Calculated properties

Q: What does r²SCAN give for an O atom (bonded to 2 In and 1 Ga; to 2 In and 2 Ga without the defect; 3.37 Å from the defect) at interstitial H (charge -1; as a hydroxyl; nearest metals Ga at 2.4 Å, In at 2.8 Å, In at 3.0 Å, In at 3.2 Å and Ga at 3.2 Å) in In-Ga-Zn oxide (amorphous, 3:2:1 metal atomic ratio) (remark: not checked against measurements; a learned potential made the glass; it may ionize in a larger cell; metals trap two of the electrons, and in HSE06 such forms are almost never as stable as charge +1; includes a lasting rearrangement of the glass; without the cell's charged background, about 0.2 eV higher per unit of positive charge; with the core hole its sign may differ)?
A: The initial-state chemical shift of the O 1s binding energy from its mean in the defect-free film is -0.58 eV and the initial-state contribution to the O 1s binding energy shift, referenced to the same atom with no defect present is -0.71 eV.